Simulation summary

1. surface reaction Zn(C2H5)(ads) + IrCl3(ads) → Zn(C2H5)Cl(ads) + IrCl2(ads) on Ir(111): harmonic transition-state theory on r2SCAN+rVV10//rev-vdW-DF2 (remark: the same calculation in rev-vdW-DF2 missed its lab check on barriers) log10 of the forward rate constant in site⁻¹ s⁻¹ at 200 °C and unit coverages 5.4, log10 of the forward rate constant in site⁻¹ s⁻¹ at 300 °C and unit coverages 6.7, log10 of the forward rate constant in site⁻¹ s⁻¹ at 400 °C and unit coverages 7.6
2. H interstitial in an amorphous In-Zn mixed oxide (In:Zn = 5:1 by moles of metal), -1 charge, hydroxyl H on an O linked to Zn at 1.97 Å and In at 2.13, 2.36 Å, next O at 1.36 Å from H: r²SCAN (remark: a learned potential made the glass; this method's wavenumbers just missed their lab check) harmonic wavenumber of the O–H stretching mode 2120 cm-1, d_O-H 1.048 Å, Bader charge of the hydrogen atom 0.62 e
3. CH3CH2C(O)CHCHCHCHCH(ads) on Mo(110): RPBE//rev-vdW-DF2 (remark: the same calculation in rev-vdW-DF2 missed its lab check) formation energy w.r.t. CH4(g) + H2O(g) + H2(g) 7.66 eV
4. CuBe [Pm-3m], (111) single crystal, transport along [10-1], fully diffuse surface scattering (p = 0): r2SCAN + a Boltzmann size-effect model (remark: not checked against measurements; its bulk resistivity comes from a calculation that missed its lab check) electrical resistivity as a 5 nm thin film at 295 K 10.9 μΩ·cm, electrical resistivity as a 10 nm thin film at 295 K 7.44 μΩ·cm, electrical resistivity as a 20 nm thin film at 295 K 5.57 μΩ·cm
5. gaseous MoCp(CO)3, name: tricarbonyl(cyclopentadienyl)molybdenum: ωB97M-V//ωB97X-D3(BJ) (remark: spin-contaminated) Mo 4d character of the orbital vacated on vertical ionization 58 %, C 2p character of the orbital vacated on vertical ionization 24 %, O 2p character of the orbital vacated on vertical ionization 13 %, RMS radius of the vertically ionized orbital 1.8 Å
6. gaseous GeCl2Br⁺, singlet, cation of: bromodichlorogermyl radical: ωB97X-D3(BJ) germanium–chlorine distance (centre to ligand) 2.043 Å, d(Ge–Br) 2.179 Å, bromine–germanium–chlorine angle 121 deg, angle subtended at Ge by two Cl atoms 118 deg
7. silicon–carbon bond scission by the HF2⁻ ion in water for SiC or SiCO modeled as the cluster SiF3-CH(SiH3)2, explicit solvation by 3 further H2O, 1 mol dm⁻³ etchant, by an associative mechanism: LC-ωPBE-D3(BJ)/SMD//B3LYP-D4 (remark: this method missed its lab check) largest free energy barrier at 25 °C measured from the reactants or any preceding minimum 112.5 kJ mol⁻¹, log10 of the Eyring rate constant per bond (s⁻¹) at 25 °C and 1 M etchant -6.9
8. ionization of aqueous C10H16N2O8 to C10H15N2O8⁻ and H⁺, ligand, in any protonation state: ethylenediaminetetraacetate: PBE0-D3(BJ)/SMD//B3LYP-D4 with no outer waters and a literature proton hydration energy (remark: the same calculation in ωB97M-V/SMD missed its lab check; the method's mean absolute error on like measurements is 3.8 log units) ionisation constant pKa at 25 °C 4.4
9. wurtzite Al0.75Sc0.25N doped with Hf (6.25% of cation sites), charge-compensated by cation vacancies (2.08% of cation sites), 0 GPa, one Al32Sc12Hf3N48 quasirandom supercell, spatially uniform +P to −P switching through P6_3/mmc: r2SCAN+rVV10 (remark: this method missed its lab check; real films switch at far lower fields) theoretical intrinsic coercivity from the steepest slope of the polarization-reversal path, forward 13.1 MV/cm, intrinsic coercive field from max. dE/dP along the path, backward switching 12.1 MV/cm
10. isolated neutral Ni–Sr diatomic system, lowest-energy state found, zero impact parameter, as a function of c.m. collision energy: scalar-relativistic MP2 (remark: not checked against measurements; far from CCSD(T), as second order isn't enough) internuclear separation at closest approach for E = 1 eV 1.613 Å, internuclear separation at closest approach for E = 3 eV 1.548 Å, internuclear separation at closest approach for E = 10 eV 1.417 Å, internuclear separation at closest approach for E = 30 eV 1.239 Å
11. gas-phase reaction between VOCl3 and SiH4 yielding the addition product V(SiH3)(OH)Cl3: CCSD(T)//ωB97X-D3(BJ) (remark: not checked against measurements; a large T1 diagnostic; its basis overbinds saddles with such heavy atoms, so the barrier is probably too low) enthalpy barrier at 298 K with respect to the free reactants on the singlet potential energy surface 165.0 kJ mol⁻¹
12. Ru(0001) precovered with one monolayer of H in threefold fcc hollows, reaction aniline → NHPh* + H* (by N-H scission), 1.01 nm² of surface per supercell: r2SCAN+rVV10 Bader charge of the reacting Ru atom at the transition state 0.35 e, Bader charge of the reacting N atom at the transition state -1.08 e, Bader charge of the reacting H atom at the transition state 0.12 e
13. Si(111) bearing one H per top Si atom, following adsorption of 6.9 H per nm², periodic surface cell, 1.15 nm² in area: r2SCAN+rVV10 (remark: a rebuilt layer, which a real surface needn't reach) mean net atomic charge (Bader) of added H with 1 Si neighbours -0.68 e, mean H-Si bond length for added H bonded to 1 Si 1.485 Å
14. Ge [Fd-3m], boron replacing germanium at the Shockley partial of 90° character, Burgers vector 1/6⟨112⟩, line along ⟨110⟩, glide plane (111), core structure: glide set, with the double-period reconstruction, one defect per 16.1 Å of line: r²SCAN (remark: this method missed its lab check in Si) Eb to the dislocation (q = -1, Eb > 0 attractive) 0.36 eV
15. an isolated pair of neutral Li and In atoms, lowest electronic state found: scalar-relativistic r2SCAN HOMO eigenvalue at an interatomic distance of 2.4 Å -3.12 eV
16. amorphous indium-gallium oxide (1:1 In:Ga), O atom (bonded to 3 In and 1 Ga; 3.82 Å from the defect) at interstitial H (charge +1; as a hydroxyl; nearest metals In at 2.6 Å, Ga at 2.8 Å, In at 2.8 Å, Ga at 3.0 Å and Ga at 3.0 Å): r²SCAN (remark: not checked against measurements; a learned potential made the glass; without the cell's charged background, about 0.2 eV higher per unit of positive charge; with the core hole its sign may differ) initial-state O 1s core-level binding energy shift relative to the O average in the defect-free film 1.36 eV, initial-state contribution to the O 1s binding energy shift, referenced to the same atom with no defect present 0.71 eV
17. unsupported ultrathin film of alpha-phase Ga2O3 (corundum, R-3c) consisting of 6 cation layers parallel to (10-10), indexed with a = 5.0 Å, b = 5.0 Å, c = 13.4 Å, no adsorbates: r2SCAN+rVV10 (remark: not checked against measurements) surface formation energy (mean of both faces) 2.0 J m⁻², energy relative to the bulk β (C2/m) phase 695.8 meV per cation, energy of the crystal that it was cut from relative to the bulk β (C2/m) phase -1.3 meV per cation, absolute vacuum-level difference between the two surfaces 0.00 eV
18. wurtzite Al0.75Sc0.25N alloyed with Y at 8.33% of the cation sites, 0 GPa, one Al32Sc12Y4N48 quasirandom supercell, spatially uniform +P to −P switching through P6_3/mmc: r²SCAN (remark: not checked against measurements) ferroelectric switching barrier 133.8 meV per formula unit, energy difference between the reversed and initial states at fixed dopant positions 14.1 meV per formula unit
19. reaction Mo((CH3)3CN)(N(CH3)2)* → Mo(N(CH3)2)* + (CH3)3CN* on Si-terminated hexagonal MoSi2(10-11): RPBE//rev-vdW-DF2 (remark: the saddle has no imaginary mode on a rigid slab; the top lies below the separated reactants or products) barrier height from the adsorbed reactant to the transition state -0.35 eV
20. bixbyite In2O3 [Ia-3], Mn on In's site, charge 0, spin 2, on the In site with 6 O at a mean 2.19 Å, about C2 symmetry, nucleus: In with 6 O at 2.14 to 2.20 Å, 3.39 Å from the atom with the most spin, mean of 2 alike: HSE06 indium-115 quadrupole coupling constant eQV_zz/h 156 MHz, asymmetry parameter of the electric-field-gradient (EFG) tensor 0.27, integrated spin magnetization in the atom's Voronoi volume 0.003 electrons, Ns↑ − Ns↓ in the atom's PAW sphere 0.001 electrons, integrated p spin density inside the atomic PAW sphere 0.002 electrons
21. Al [Fm-3m], substitutional-interstitial Mg-O pair (Mg on the Al site), 108-site supercell, pair separation 1.96 Å, 3 common host neighbors, O coordinated by 3 Al: r²SCAN closest O-Al contact 1.84 Å
22. monoclinic HfO2(010) between Mo(110) electrodes, model's 43 Hf atoms bonded to seven O in the monoclinic HfO2(010) in a stack: PBEsol on r2SCAN geometries (remark: atoms' shifts narrowly missed their lab check; one small model of the interface; the shift's zero is unsure by a few tenths of an eV; the frozen core made Hf's shifts 21% too large in test molecules) average initial-state Hf 4f BE shift vs. the mean BE in m-HfO2(010) at 3–5.5 Å from the metal -0.04 eV, lowest initial-state ΔEB(Hf 4f) w.r.t. the mean EB of sites 3–5.5 Å from the metal in monoclinic HfO2(010) -0.29 eV, highest Hf 4f binding-energy shift in the initial-state approximation, referenced to the average 3–5.5 Å from the metal in monoclinic HfO2(010) 0.20 eV
23. GaAs, carbon substitutional on arsenic, ground-state structure at each charge state q: DD-r2SCAN trace of the relaxation volume tensor for q = -1, EF at the VBM -27.1 Å³, charge-state -1 relaxation volume, Fermi level pinned to the conduction band edge -45.4 Å³, change in formation energy per unit tensile biaxial strain in the (001) plane for charge state -1 with the Fermi level at the valence band maximum 145 meV/%, dE_f/dε (uniaxial stress ∥ [110], tensile ε > 0, q = -1, EF = E_VBM) 71 meV/%
24. Nb(NMe2)5 adsorbed on hydroxylated α-Al2O3(0001), with 15.3 bridging OH per nm², adsorbed without dissociation, 0.73/nm²: ωB97M-V//r2SCAN+rVV10 (remark: not checked against measurements) adsorbate binding energy Eb (more negative = stronger binding) -0.98 eV
25. reaction Ni(acac)* + H* → Ni* + Hacac* on Si-terminated NiSi2(111), Hacac: acetylacetone (enol), acac: acetylacetonate: RPBE//rev-vdW-DF2 (remark: the barrier may be far too high, as the path may not begin at the reactant's lowest pose; only an estimate, as no saddle converged) E_act vs. separately adsorbed reactants 1.22 eV
26. gas-phase dissociative electron attachment e⁻ + Si(O)Me → SiMe⁻ + O: ωB97M-V//ωB97X-D3(BJ) (remark: not checked against measurements) thermodynamic threshold energy at 0 K 5.38 eV
27. gas-phase dissociative ionization e⁻ + AlCl2(OtBu) → AlCl(OtBu)⁺ (rearranged) + Cl + 2 e⁻: ωB97M-V//ωB97X-D3(BJ) (remark: not checked against measurements) thermodynamic threshold energy at 0 K 11.96 eV
28. ReOCl + Cl⁺ + 2e⁻ channel in the electron ionization of gas-phase ReOCl2: CCSD(T)//ωB97X-D3(BJ) (remark: not checked against measurements; some of this molecule's thresholds have a large triples correction) thermodynamic threshold energy at 0 K 17.16 eV
29. H interstitial near the amorphous Al2O3/amorphous In3GaZn2O8 interface, a-Al2O3, 0.5 Å from interface 2, 1 O (q = +1) or 1 In + 1 Zn (q = -1) neighbors, EF at a-In3GaZn2O8 VBM, chemical potential from the H2 molecule: r²SCAN (remark: one site in one model; not checked against measurements) E_form(q = 0) 2.56 eV, E_form(q = -1) 2.99 eV
30. WO2Br2 adsorbed on W(110): RPBE//rev-vdW-DF2 (remark: the same calculation in rev-vdW-DF2 missed its lab check on binding energies; a bond is so stretched that an adsorbate may be little more than its pieces) adsorption free energy in the harmonic approximation at 200 °C and 10 Pa -1.51 eV, adsorption free energy in the harmonic approximation at 300 °C and 10 Pa -1.22 eV, adsorption free energy in the harmonic approximation at 400 °C and 10 Pa -0.93 eV
31. ruthenium adatom on the mixed aluminum–ruthenium termination of Os2Al3-type Ru2Al3(110), non-reconstructed surface: r²SCAN (remark: not checked against measurements; its lowest form is Ru on Al's site plus Al adatom; uses lower magnetic states in which it wasn't relaxed; this ideal face wouldn't be stable in equilibrium) harmonic TST attempt frequency for the hop across [-110] 6.6 THz, size of the imaginary frequency along the reaction coordinate at the transition state, jump across [-110] 2.1 THz
32. wurtzite Al0.67Sc0.33N alloyed with La at 8.33% of the cation sites, (0001) film, εxx = εyy = +1%, single SQS cell (Al28Sc16La4N48), single ferroelectric domain: r2SCAN+rVV10 e33^clamped-ion -0.50 C/m2, internal-strain contribution to the piezoelectric constant e33 3.13 C/m2, clamped-ion component C33 of the elastic tensor 338 GPa